Computed values

| formula | symmetry | theory | remark | electron effective mass [electron masses] |
|---|---|---|---|---|
| SnPt₃S₈ | #164 | MVS | doubtful | 0.60 |
| ScAuS2 | R-3m | r2SCAN | doubtful | 0.42 |
| Cu₂GaBSe₄ | #82 | TASK | - | 0.17 |
| Rb₃YCl₆ | #148 | LDA | - | 0.50 |
| CuHg₂ScTe₄ | #8 | PBEsol | - | 0.07 |
| Cd3ZnS2Te2 | R3m | r2SCAN+rVV10 | - | 0.12 |
| ordered Mg₀.₂₅Hg₀.₇₅S | #12 | PBEsol | doubtful: two programs disagree under PBEsol | 0.44 |
| Ga₂AlP₂As | #156 | r2SCAN | - | 0.37 |